Simulation summary

formula & system & method & remark & result \\
\hline
amorphous Ga2O3 & Ga atom (bonded to 4 O at 1.84 to 1.87 Å) (the higher in coupling of 2 such), defect-free, quenched sample 5 & LAK on r2SCAN geometries & such values missed their lab check; a learned potential made the glass & ⁷¹Ga quadrupole coupling C_Q (eQV_zz/h) 15.0 MHz \\
low-density amorphous InGaZnO$_4$ (5.53 g/cm³) & O atom (neighbours Ga at 1.82 Å (which has 4 O), Ga at 1.82 Å (3 O), In at 2.16 Å (6 O); 3.1 Å from the defect) at an O vacancy with one H 2.3 Å away (charge 0; as H on metal; the missing O was bonded to 1 Ga and 2 Zn; the metals nearest to the vacant site are Ga at 1.6 Å, Zn at 2.0 Å, Zn at 2.7 Å, Ga at 3.0 Å and Ga at 3.7 Å) & r2SCAN meta-GGA & not checked against measurements; a learned potential made the glass; the structure isn't a minimum in HSE06; it may ionize in a larger cell; this form is never the stable one in HSE06 & isotropic component of the ¹⁷O hyperfine tensor -50.8 MHz; principal value of A(¹⁷O) with the smallest magnitude -43.5 MHz; intermediate-magnitude principal value of the ¹⁷O hyperfine tensor -43.6 MHz; ¹⁷O hyperfine principal value (largest in magnitude) -65.2 MHz \\